Calculated properties

alpha-titanium in No. 194, (11-20)-oriented surface, thickness t = 4.3 Å | DFT (PBE) (remark: doubtful: it includes the strain energy of another functional's geometry) | surface energy: 1.8 J/m2; vs experimental value: Ti (P63/mmc): mean surface energy 1.7 J/m²
Na6O2BrCl in No. 225, point defect S_Cl, 1/4 substitution | DFT (PBE) | net spin moment of the cell: 1 μB | largest spin moment on one atom: 0.181 μB
SnGeSi2O8 in No. 6 | rigid-ion Morse (force field) | volume: 9 Å³/atom
demicheleite-(Br) (bismuth sulfobromide) | HSE06+D3(BJ) | computed widest gap near the Fermi level: 2.607 eV | computed gap between filled and empty levels: 2.607 eV; vs experimental value: optical gap 1.96 eV (optical absorption)